Crystal  Space group  Theory  d_avg (Ag site to first-shell neighbours) [Å]
CaAgO2  C2/m  DFT-PBEsol  2.089